Crystal & Symmetry & Theory & Result \\
\hline
orthorhombic LaRhAl$_{2}$ & Cmcm & DFT-r2SCAN & V$_{zz}$ at the La nucleus 10.5 ×10²¹ V/m²; EFG asymmetry parameter η at the La site 0.28; magnitude of e²qQ/h at the La site 52.2 MHz; maximum lanthanum nuclear quadrupole resonance (NQR) frequency 11.1 MHz; V$_{zz}$ at the Rh nucleus 14.7 ×10²¹ V/m²; EFG asymmetry parameter η at the Rh site 0.20 \\
cubic Ba$_{2}$YRhO$_{6}$ & Fm-3m & DFT-r2SCAN & V$_{zz}$ at the Ba nucleus 0.00 ×10²¹ V/m²; V$_{zz}$ at the Y nucleus 0.00 ×10²¹ V/m²; V$_{zz}$ at the Rh nucleus 0.00 ×10²¹ V/m²; V$_{zz}$ at the O nucleus 6.85 ×10²¹ V/m²; EFG asymmetry parameter η at the O site 0.00; magnitude of e²qQ/h at the O site 4.24 MHz \\